First-principles data

2H-SiC (P63mc) / DFT-r2SCAN (remark: doubtful: it includes the strain energy of another functional's geometry) / structural energy difference relative to the R3m form 3.96 meV/atom